DFT results

DD-RSH-CAM with spin-orbit coupling gives AgK₅P₂ [R3̄m, no. 166] an offset of the lowest direct gap above the band gap calculated with DD-RSH-CAM of 0.16 eV.
DD-RSH-CAM with spin-orbit coupling predicts that AlO₃Y perovskite has an offset of the lowest direct gap above the band gap calculated with DD-RSH-CAM of 0.00 eV.
DD-RSH-CAM with spin-orbit coupling predicts that CdCl₄Pb [I4₁/amd, no. 141] has an offset of the lowest direct gap above the band gap calculated with DD-RSH-CAM of 0.59 eV.
DD-RSH-CAM with spin-orbit coupling predicts that BaSc₂Se₆Zr [R3̄, no. 148] has an offset of the lowest direct gap above the band gap calculated with DD-RSH-CAM of 0.73 eV.
DD-RSH-CAM with spin-orbit coupling gives InNaSe₂ [R3̄m, no. 166] an offset of the lowest direct gap above the band gap calculated with DD-RSH-CAM of 0.19 eV.
DD-RSH-CAM with spin-orbit coupling predicts that Sr3(CN2)NCl [P3m1] has an offset of the lowest direct gap above the band gap calculated with DD-RSH-CAM of 0.28 eV.
DD-RSH-CAM with spin-orbit coupling predicts that cotunnite-type Br₂Pb has an offset of the lowest direct gap above the band gap calculated with DD-RSH-CAM of 0.09 eV.
DD-RSH-CAM with spin-orbit coupling predicts that Cl₂Cs₂I₂Pb [I4/mmm, no. 139] has an offset of the lowest direct gap above the band gap calculated with DD-RSH-CAM of 0.00 eV.
DD-RSH-CAM with spin-orbit coupling predicts that YbClF [P4/nmm] has an offset of the lowest direct gap above the band gap calculated with DD-RSH-CAM of 0.00 eV.
DD-RSH-CAM with spin-orbit coupling gives γ-CuI an offset of the lowest direct gap above the band gap calculated with DD-RSH-CAM of 0.00 eV.
DD-RSH-CAM with spin-orbit coupling predicts that Cl₃Tl [C2/m, no. 12] has an offset of the lowest direct gap above the band gap calculated with DD-RSH-CAM of 0.11 eV.
DD-RSH-CAM with spin-orbit coupling gives CsPF6 [R-3] an offset of the lowest direct gap above the band gap calculated with DD-RSH-CAM of 0.17 eV.
DD-RSH-CAM gives BeK₄P₂ [R3̄m, no. 166] an offset of the lowest direct gap above the band gap calculated with DD-RSH-CAM of 0.04 eV.
DD-RSH-CAM with spin-orbit coupling predicts that BN₅Sr₂ [R3̄m, no. 166] has an offset of the lowest direct gap above the band gap calculated with DD-RSH-CAM of 0.36 eV.
DD-RSH-CAM with spin-orbit coupling predicts that TlPbBr2Cl [Cmcm] has an offset of the lowest direct gap above the band gap calculated with DD-RSH-CAM of 0.00 eV.
DD-RSH-CAM with spin-orbit coupling predicts that AlBiSe₃ [Ama2, no. 40] has an offset of the lowest direct gap above the band gap calculated with DD-RSH-CAM of 0.29 eV.